First-principles data

Task: estimate the RPBE//rev-vdW-DF2 result for the reaction HfCpCl3* → Hf(cyclo[CCHCHCHCH])Cl3* + H* on Hf/N-terminated HfN(100).
Answer: activation barrier from the adsorbed reactant 1.08 eV and energy of the transition state relative to the gas-phase reactant -0.35 eV

Q: What does DFT-r2SCAN give for Na at an W site in a-Ni<sub>55</sub>W<sub>45</sub> (average over sites) (remark: a learned potential made the glass)?
A: The Bader charge of Na is 0.74 e, the Bader volume of Na is 6.8 Å³, the magnetic moment of Na is 0 μB and the distance from Na to its nearest atom is 2.57 Å.

Task: estimate the RPBE on rescaled r2SCAN geometries result for an unsupported (010) film with a thickness of 0.69 nm, made of palladium monosilicide (Pnma, No. 62) (at 300 K, for charge transport in the [001] direction in a slab of 4 atomic planes) (remark: not checked against measurements).
Answer: ballistic conductance per width 3.35 G₀/nm, ballistic conductance per cross-sectional area 0.372 ×10¹⁵ S/m², ratio to the bulk's ballistic conductance per area 0.843 and ratio to the bulk's conductivity (at the same constant relaxation time) 0.606

Task: estimate the r2SCAN+rVV10 result for one Ar atom in silicon-rich hydrogenated amorphous silicon nitride (SiN:H) with 13% H (modelled as Si52N56H16) (at one cell's bottleneck, in a ring of 6 Si and 4 N atoms, centred 1.04 Å from the nearest atom of the undisturbed glass, closest contact Ar to Si 2.35 Å) (remark: not checked against measurements; the glass is a bond-switching model; bonds of the glass change).
Answer: barrier to permeation (highest point of the easiest path through the glass, relative to the free gas) 7.44 eV, barrier to diffusion (highest point of the easiest path through the glass, relative to the lowest site) 7.64 eV and zero-point correction to the barrier to permeation 0.03 eV

Task: estimate the r2SCAN molecular dynamics result for the recoil ejection of Cl from the surface of initially unterminated α-Al<sub>2</sub>O<sub>3</sub>(0001) carrying O-to-2 Cl replacements at 2.9 per nm² (individual trajectory of chlorine recoiling perpendicularly outward from 0.24 Å below the slab's highest atom, initial kinetic energy 7.816 eV, 2 Cl–Al bonds to the surface, 0 K, 1.37 nm² cell) (remark: the fragment may still share charge with the slab where its flight was stopped).
Answer: kinetic energy of the Cl along the normal (at 8.36 fs) 6.81 eV, kinetic energy of the Cl along the normal (at 17.72 fs) 5.22 eV, kinetic energy of the Cl along the normal (at 26.6 fs) 4.07 eV, kinetic energy of the Cl along the normal (at 38.8 fs) 3.03 eV, kinetic energy of the Cl along the normal (at 52.81 fs) 2.37 eV and kinetic energy of the Cl along the normal (at 65.7 fs) 2.03 eV

Q: What does r2SCAN with semicore states give for the 24 In atoms in amorphous In-Ga-Zn oxide (In:Ga:Zn = 2:1:3) (defect-free, quenched sample 6) (remark: such values missed their lab check, which had only other elements; a learned potential made the glass)?
A: The mean size of the quadrupole coupling C_Q of ¹¹⁵In (over all) is 224 MHz, the mean size of the quadrupole coupling C_Q of ¹¹⁵In (over the 7 bonded to 5 O) is 244 MHz and the mean size of the quadrupole coupling C_Q of ¹¹⁵In (over the 16 bonded to 6 O) is 205 MHz.

Task: estimate the r2SCAN+rVV10//rev-vdW-DF2 result for the reaction SiF4* → SiF3* + F* on Si-terminated Mo3Si(110) precovered with 14.8 Si per nm² (1.35 nm² cell) (remark: not checked against measurements; the surface itself rearranges; the layer rearranges into a higher form than its reference, and a lower one may exist; an adsorbed state may be short-lived; the layer has a lower arrangement that the search missed).
Answer: reaction energy (each species adsorbed separately) -0.16 eV

Q: What does HSE06 ΔSCF on r2SCAN+rVV10 geometries give for a surface Hf atom (bonded to 4 O and 2 F, and to F of the adsorbate; 0.8 Å below the adsorbate-free surface's top heavy atom) beside reacted NF3 (split into NO (with O from the slab, with no bond to the surface) and 3 × F (on Hf)) on fluorinated monoclinic HfO2(001), with 7.6 bridging F per nm² (coverage 0.95 per nm²) (remark: its lab check passed, but had no case like this; one of several forms of this termination; the surface is metastable, as it has a lower form; its calibration, in a metal, may not carry over; other products may be lower; less sure for a transition metal in a compound)?
A: The core-level Hf 4f7/2 binding energy (from the vacuum level of the adsorbate-free surface, calibrated to one measured line) is 22.64 eV.

Task: estimate the r2SCAN with semicore states result for an O atom (bonded to 1 In and 2 Ga at 1.83 to 2.10 Å) in a-InGaO (In:Ga = 1:5) (defect-free, melt-quenched sample 5) (remark: such values missed their lab check; a learned potential made the glass).
Answer: quadrupole coupling C_Q of ¹⁷O 5.11 MHz

Q: What does r2SCAN ΔSCF on r2SCAN+rVV10 geometries give for a C atom (bonded to 2 H and C, and to 3 Mo of the surface; one of 2 alike) of intact adsorbed (2,4-dimethylpentadienyl)(ethylcyclopentadienyl)ruthenium on pristine molybdenum (110) substrate (θ = 0.89 nm⁻²) (remark: its lab check passed, but had no case like this; partly dissociated, with a bond stretched by over 18%)?
A: The core-level C 1s binding energy (from the Fermi level, calibrated to one measured line) is 284.34 eV.

Q: What does CCSD(T)//ωB97X-D3(BJ) give for the gas-phase dissociation GaMe2(OAc) → GaMe2 + OAc (remark: not checked against measurements)?
A: The bond dissociation energy at 0 K is 5.17 eV.

Q: What does r2SCAN+rVV10 give for a surface O atom (bonded to 3 Zr, and to Zr of the adsorbate; 1.0 Å below the adsorbate-free surface's top heavy atom; one of 2 alike) beside the adsorbed product of the step O-H* + O-Zr(NMe2)3* → (O)2Zr(NMe2)2* + HNMe2 (earlier: Zr(NMe2)4 binds at O-H and loses NMe2 as HNMe2) on hydroxylated m-ZrO<sub>2</sub>(-111) slab with 4.5 bridge-bonded OH per nm² of surface (θ = 0.75 nm⁻²) (remark: the product may have lower forms)?
A: The shortest bond length O-Zr is 2.13 Å, the longest bond length O-Zr is 2.34 Å and the bond length O-Zr (to the adsorbate) is 2.49 Å.

Q: What does LAK on r2SCAN geometries give for an O atom (bonded to 2 In and 2 Zn at 1.92 to 2.17 Å) in amorphous In-Zn oxide (In:Zn = 1:1) (defect-free, quenched sample 6) (remark: such values missed their lab check; a learned potential made the glass)?
A: The quadrupole coupling C_Q of ¹⁷O is 1.89 MHz.

Task: estimate the DFT-r2SCAN result for an O atom (bonded to 2 In and 1 Zn; to 2 In and 2 Zn without the defect; 3.26 Å from the defect) at an O vacancy holding one H (charge -1; as H on metal; the missing O was bonded to 3 In and 2 Zn; nearest metals In at 1.8 Å, Zn at 2.1 Å, In at 2.3 Å, In at 2.8 Å and Zn at 2.9 Å) in amorphous In-Zn oxide (In:Zn = 1:2) (remark: such values missed their lab check; a learned potential made the glass; it may ionize in a larger cell; metals trap two of the electrons, and in HSE06 such forms are almost never as stable as charge +1).
Answer: quadrupole coupling C_Q of ¹⁷O 5.31 MHz and field-gradient asymmetry η 0.62

Task: estimate the PBEsol on rescaled r2SCAN geometries result for interstitial Cl (Cl<sub>i</sub>) in dinickel silicide (Pnma, No. 62) (most stable position, Cl coordination: 4 Ni + 2 Si, Cl precursor: HCl, by-product: H<sub>2</sub>) (remark: not checked against measurements; the small cell strains the interstitial, raising its energy).
Answer: solution energy (without zero-point energy) 6.62 eV and solution energy (with zero-point energy from r2SCAN) 6.62 eV

Q: What does DFT-PBEsol give for zinc and tungsten co-doped GaN, rocksalt phase, at 25% and 8.33% of the cation sites, respectively (fully relaxed, single Ga<sub>32</sub>Zn<sub>12</sub>W<sub>4</sub>N<sub>48</sub> SQS) (remark: not checked against measurements)?
A: The lattice constant a is 4.277 Å.